amorphous InGaZnO₄ quenched at 270 K/ps, In atom (neighbours O at 2.12, 2.21, 2.22, 2.25 and 2.46 Å; H at 1.79 Å; nearest metal Ga at 3.09 Å; 1.79 Å from the defect) at an O vacancy holding two H (charge 0; as two H on metals; the missing O was bonded to 2 In, 1 Ga and 1 Zn; nearest metals Ga at 1.8 Å, In at 2.2 Å, In at 2.3 Å, Zn at 2.3 Å and In at 3.6 Å) by LAK ΔSCF on r2SCAN geometries (remark: not checked against measurements; a learned potential made the glass) → In 3d binding energy relative to the average for indium in the defect-free film -0.50 eV